DFT results

| Formula | System | Functional | sum of Hf atomic spin populations [electrons] | sum of O atomic spin populations [electrons] | sum of Os atomic spin populations [electrons] |
|---|---|---|---|---|---|
| baddeleyite-type hafnium dioxide | Os_Hf, -1 charge state, S = 1/2, symmetry close to C1 | r2SCAN on HSE06 geometries | 0.01 | 0.18 | 0.80 |